Calculated properties

gas-phase electron–InH2I collision process yielding the InHI⁺ fragment ion, a neutral H atom and 2 free electrons / PBE0-D3(BJ)//ωB97X-D3(BJ) (remark: not checked against measurements) / thermochemical threshold at 0 K: 9.82 eV
the gas-phase ion-pair formation e⁻ + MgCl(NHtBu) → Mg(NHtBu)⁺ (rearranged) + Cl⁻ + e⁻ / PBE0-D3(BJ)//ωB97X-D3(BJ) (remark: not checked against measurements) / thermochemical threshold at 0 K: 7.91 eV